{"formula": "hydroxylated α-cristobalite SiO₂(101) (single silanols, 4.9 OH/nm²)", "case": "band of the O-H stretch of OH bonded to Si and Zr (one mode per cell) at the reacting site before the step Zr-O-H* + Hf(NMe2)4 → Zr-O-Hf(NMe2)3* + HNMe2 (earlier: ZrCl4 binds at O-H and loses Cl as HCl, then H2O replaces the grafted group's Cl with OH, releasing HCl (three times)), slab model with a cell area of 1.6 nm²", "xc": "r2SCAN+rVV10", "remark": "not checked against measurements", "I_IR per cell (E ⊥ surface) [km/mol]": 13}